Computed values

CdHgSSe [R3m]; GGA-PBEsol (remark: doubtful: it includes the strain energy of another functional's geometry); E_form: -0.36 eV per atom
ZrWSn2Se4S4 [C2/m], 1/1 SL; r²SCAN; E_form: -0.71 eV per atom
FeWSi2 [Amm2]; RPBE (remark: doubtful: it includes the strain energy of another functional's geometry); E_form: 0.00 eV per atom
YGaSc4N6 [P2/m], 1/1 SL; LDA; E_form: -1.88 eV per atom
Bi2Te3, 2D form; RPBE+D3; E_form: -0.20 eV per atom
InScGaAlO6 [R3], 2 + 2 superlattice; GGA-PBEsol; E_form: -2.50 eV per atom
Hf2TiSnC2O2 [Pm], 2/2 SL; GGA-PBEsol; E_form: -1.39 eV per atom
BAlAs2 [P3m1]; GGA-PBEsol; E_form: 0.02 eV per atom
ZnIn2S4, sheet; GGA-PBEsol (remark: doubtful: it includes the strain energy of another functional's geometry); E_form: -0.57 eV per atom
Na2Ag2TeSe [P4/nmm], 2 + 2 superlattice; MS2 (remark: doubtful: it includes the strain energy of another functional's geometry); E_form: -0.59 eV per atom
TiPtSiGe [Pm], 1/1 SL; optB88-vdW; E_form: -0.48 eV per atom
In2AlGaSb4 [R3m], 2/2 SL; PBE+D3(BJ); E_form: -0.06 eV per atom
MoSeTe, 2D form; LDA; E_form: -0.41 eV per atom
CsK3Cd4Sb4 [P2/m]; PET-MAD-S 1.6+D3(BJ) (machine-learned potential); E_form: -0.51 eV per atom
Cd2ZnHgS2Se2 [R3m], 1/1 SL; AM05; E_form: -0.50 eV per atom
ZrTiNbN3 [P3m1]; r²SCAN; E_form: -1.65 eV per atom
CaSb2 [Cmcm]; GGA-PBEsol; E_form: -0.66 eV per atom
ZrTe2, 2D form; PET-MAD-S 1.6 (machine-learned potential) (remark: doubtful: it includes the strain energy of another functional's geometry); E_form: -1.04 eV per atom
SiSe2 [I-42d]; PW91 (remark: doubtful: it includes the strain energy of another functional's geometry); E_form: -0.41 eV per atom; vs lab value: SiSe2 (phase not stated): formation enthalpy = -177.6 kJ/mol (single crystal, 298.15 K, fluorine combustion calorimetry)
Ta2SnPbS4 [P-6m2], 2 + 2 superlattice; GGA-PBE (remark: doubtful: it includes the strain energy of another functional's geometry); E_form: -0.90 eV per atom
SnS2, 2D form; PBE+D3(BJ); E_form: -0.45 eV per atom
Mg2PI [R3m]; GGA-PBEsol; E_form: -0.65 eV per atom
HgZnSeS [P3m1]; PET-OMat-S+D3(BJ) (machine-learned potential); E_form: -0.44 eV per atom
HfZrCN [P3m1], 2/2 SL; LDA (remark: doubtful: it includes the strain energy of another functional's geometry); E_form: -1.43 eV per atom
ordered GaSb0.25As0.75 [P3m1]; r²SCAN; E_form: -0.36 eV per atom
HfCoNi [Imma], 1/1 SL; GGA-PBEsol (remark: doubtful: it includes the strain energy of another functional's geometry); E_form: -0.43 eV per atom
NaInI4 [P3m1]; PBE+D3(BJ); E_form: -0.85 eV per atom
In4P2SbAs [P-4m2], 2/2 SL; PET-MAD-S 1.6+D3(BJ) (machine-learned potential); E_form: -0.29 eV per atom
VCrS4 [I-4], 1/1 SL; LDA (remark: doubtful: it includes the strain energy of another functional's geometry); E_form: -0.47 eV per atom
TaNbPSbS2 [Cm], 1 + 1 superlattice; PET-OMAD-S (machine-learned potential); E_form: -0.75 eV per atom
SrSe2 [I4/mmm]; GGA-PBEsol; E_form: -1.24 eV per atom
MgLa2O4 [I4/mmm]; MACE-MPA-0 (machine-learned potential); E_form: -3.31 eV per atom